Simulation summary

Sr₆YRh(BO₃)₆ [#148] by r2SCAN meta-GGA => mean Sr Bader volume 16.2 Å3, mean Y Bader volume 12.3 Å3, mean Rh Bader volume 12.2 Å3, mean B Bader volume 1.5 Å3, mean O Bader volume 14.6 Å3